With SG4, we obtain for the (1 1 0) surface of ordered RuGe0.25Si0.75 (P4/mmm) (10.4 Å thick film) (remark: doubtful: it includes the strain energy of another functional's geometry) a specific surface energy of 1.9 J m⁻².
With HSE06, we obtain for the (1 1 0) surface of Fe6CoPt2Ni (P4mm) (5.8 Å thick film) (remark: doubtful: it includes the strain energy of another functional's geometry) a specific surface energy of 2.1 J m⁻².
With PBEsol, we obtain for the (1 0 1) surface of FeCo3Ga2 (P4/mmm) (8.1 Å thick film) a specific surface energy of 2.6 J m⁻².
With BLYP, we obtain for the (1 1 1) surface of Rb2PdI6 (Fm-3m) (12.8 Å thick film) a specific surface energy of 0.0 J m⁻².
Calculations on the (11-20) surface of MgScAu2Si2 (P-6m2) (4.2 Å thick film) with r2SCAN+SOC yield a specific surface energy of 1.4 J m⁻².
Calculations on the (1 0 0) surface of Tl2HgSnTe4 (I-42m) (12.6 Å thick film) with PBEsol yield a specific surface energy of 0.2 J m⁻².
With HISS, we obtain for the (1 1 0) surface of B2 FeSi (5.8 Å thick film) (remark: doubtful: it includes the strain energy of another functional's geometry) a specific surface energy of 2.5 J m⁻².
Calculations on the (1 1 0) surface of HfS (I41md) (3.6 Å thick film) with r²SCAN yield a specific surface energy of 1.7 J m⁻².